Computed values

r2SCAN with semicore states predicts that an O atom (bonded to 3 In at 2.00 to 2.11 Å) in non-crystalline In2O3 (non-defective cell, melt-quench realization 7) (remark: such values missed their lab check; a learned potential made the glass) has an oxygen-17 quadrupolar coupling C_Q of 5.22 MHz. LAK on r2SCAN geometries gives an O atom (bonded to 3 Ga at 1.87 to 1.94 Å) in amorphous Ga-Zn mixed oxide with a molar Ga-to-Zn ratio of 5:1 (non-defective cell, melt-quench realization 8) (remark: such values missed their lab check; a learned potential made the glass) an oxygen-17 quadrupolar coupling C_Q of 6.69 MHz.